* W3MoGeSi7 (space group I4mm), neutral Si vacancy (next to 1 Ge, 4 Si and 5 W), 24-atom cell: PBE D(E) averaged from about 0.4 eV below to about 0.4 eV above EF 0.336 states/eV per atom
* vanadium(IV) sulfide (space group #164), Sb(S), with 12.5% antimony: r2SCAN+rVV10 D(E) averaged from about 0.4 eV below to about 0.4 eV above EF 0.473 states/eV per atom, near-EF spin polarization 7.82 %, total spin magnetic moment of the cell 2.804 μ_B, largest atomic spin magnetic moment 1.182 μ_B
* Bi3Se4 (space group R-3m), Pb substituting for Bi (site 1 of 2), 1 in 12: PBE+D3(BJ) (remark: doubtful) D(E) averaged from about 0.4 eV below to about 0.4 eV above EF 0.297 states/eV per atom
* Ni2GeSi (space group #26): RPBE D(E) averaged from about 0.4 eV below to about 0.4 eV above EF 0.332 states/eV per atom
* Sn2InAu2Ag3 (space group #6): LAK D(E) averaged from about 0.4 eV below to about 0.4 eV above EF 0.344 states/eV per atom
* PtAg (space group P4/mmm): PBE (remark: doubtful) D(E) averaged from about 0.4 eV below to about 0.4 eV above EF 0.737 states/eV per atom
* β-nickel monoaluminide, N(i)^{0}, cell size N_atoms = 32: r2SCAN D(E) averaged from about 0.4 eV below to about 0.4 eV above EF 0.382 states/eV per atom
* Ta3Hf2C5 (space group #71): r2SCAN+SOC D(E) averaged from about 0.4 eV below to about 0.4 eV above EF 0.255 states/eV per atom